Formula  Symmetry  System  Functional  Nearest-neighbor distance averaged over all atoms [Å]  Separation of the outermost nuclei along the surface normal [Å]  Lattice parameter along the a axis [Å]  Length of lattice vector b [Å]
ordered Mg₀.₅Cd₀.₅I₂  No. 12  nanosheet, 1-layer slab  PBE+D3(BJ)  2.941  3.447  4.187  7.263